According to r2SCAN, CsGa3 (#119) has a frequency of the highest polar LO mode of 249 cm⁻¹.